Task: estimate the ωB97M-V//ωB97X-D3(BJ) result for the gas-phase dissociative ionization e⁻ + GeF4(NHMe2) → GeF4⁺ + HNMe2 + 2 e⁻ (remark: not checked against measurements).
Answer: 0 K thermochemical threshold energy 15.68 eV